{"formula": "P63/mmc LaSeF(0001) on Fm-3m BaF2(111)", "xc": "r²SCAN+rVV10", "work of separation [J m⁻²]": 1.07, "d_min (film–substrate) [Å]": 2.28, "interfacial dipole energy [eV]": 1.94}
{"formula": "P-3m1 Sb2Te(0001) on P63mc CdS(11-20)", "xc": "r²SCAN+rVV10", "remark": "this method failed a lab check: work of separation", "work of separation [J m⁻²]": 0.27}
{"formula": "cubic GaSb(110) grown on tetragonal AlInAs2(100) [zincblende (110)], fit 3", "xc": "r²SCAN+rVV10", "work of separation [J m⁻²]": 0.91, "closest approach of atoms across the junction [Å]": 2.48, "dipole at the interface [eV]": -0.13}
{"formula": "Ag(001) coating on Ti-terminated Ti2AlC(0001) (211 MAX structure)", "xc": "r²SCAN+rVV10", "work of separation [J m⁻²]": 3.10, "interfacial work of adhesion (bounded above by 2γ of the metal) [J m⁻²]": 2.59, "wetting angle [degrees]": 0, "interfacial spacing d [Å]": 2.30}
{"formula": "tetragonal BaCu2O2(001) grown on cubic CaS(100)", "xc": "r²SCAN+rVV10", "work of separation [J m⁻²]": 1.45, "d_min (film–substrate) [Å]": 2.18, "interfacial dipole energy [eV]": -1.22}
{"formula": "η′-Cu6Sn5(001) grown on tetragonal Sn(110)", "xc": "r²SCAN+rVV10", "work of separation [J m⁻²]": 1.47, "d_min (film–substrate) [Å]": 2.57, "ΔΦ (Cu6Sn5 relative to Sn) [eV]": -0.10}
{"formula": "hexagonal BN(0001) grown on SiC(110) (F-43m)", "xc": "r²SCAN+rVV10", "work of separation [J m⁻²]": 0.37, "d_min (film–substrate) [Å]": 3.17, "interfacial dipole energy [eV]": -0.56}
{"formula": "hexagonal Cr2AlC(0001) grown on monoclinic LuTaO4(010)", "xc": "r²SCAN+rVV10", "remark": "this method failed a lab check: work of separation", "work of separation [J m⁻²]": 1.71}
{"formula": "Au(001) on Ni2Si(210) (Co2Si structure)", "xc": "r²SCAN+rVV10", "work of separation [J m⁻²]": 2.78, "interfacial work of adhesion (bounded above by 2γ of the metal) [J m⁻²]": 2.78, "wetting angle [degrees]": 7, "interfacial spacing d [Å]": 1.84}
{"formula": "Pa-3 CoS2(100) on Pm-3m Cu3Au(100)", "xc": "r²SCAN+rVV10", "work of separation [J m⁻²]": 1.56, "d_min (film–substrate) [Å]": 2.30, "ΔΦ (CoS2 relative to Cu3Au) [eV]": -0.24}
{"formula": "CuAu(101) coating on ZnO(11−20) (wurtzite structure)", "xc": "r²SCAN+rVV10", "remark": "this method failed a lab check: a work of adhesion's change between two substrates", "work of separation [J m⁻²]": 1.22, "interfacial work of adhesion (bounded above by 2γ of the metal) [J m⁻²]": 1.22, "wetting angle [degrees]": 98}
{"formula": "skutterudite IrAs3(100) grown on orthorhombic MoO3(100)", "xc": "r²SCAN+rVV10", "work of separation [J m⁻²]": 0.31, "d_min (film–substrate) [Å]": 1.85, "interfacial dipole energy [eV]": -1.54}